DFT results

## HfZrSnC (P63mc)
r²SCAN results
electron-phonon resistivity at 300 K: 17.1 μΩ-cm